hafnium zirconate (HfZrO4) (space group No. 7), F_O–F_O center, polar orthorhombic phase, Hf and Zr in alternate (001) planes, charge -1, spin 1/2, on the O site with 1 Hf and 2 Zr at a mean 2.11 Å and the O site with 1 Hf and 2 Zr at a mean 2.11 Å, about C1 symmetry, nucleus: F with 1 Hf at 2.19 Å, 2 Zr at 2.20 to 2.34 Å and 1 O at 2.49 Å, part of the defect, 2.2 Å from the atom with the most spin by HSE06 (remark: this charge is never the stable one; in a test radical the isotropic part was over 25% off the all-electron value) -> ¹⁹F isotropic hfc constant 49.5 MHz, anisotropic ¹⁹F hyperfine constant b (A∥ = a + 2b) 31.9 MHz
hexagonal gallium mononitride, F_N–F_N center, charge +1, spin 1/2, about C1 symmetry, nucleus: F with 2 Ga at 1.88 to 2.11 Å, part of the defect, 2.91 Å from the atom with the most spin by DD-PBE0 on HSE06 geometries (remark: this charge is never the stable one) -> ¹⁹F isotropic hfc constant 70.6 MHz, anisotropic ¹⁹F hyperfine constant b (A∥ = a + 2b) 28.9 MHz, net spin within the atom's Voronoi cell 0.029 electrons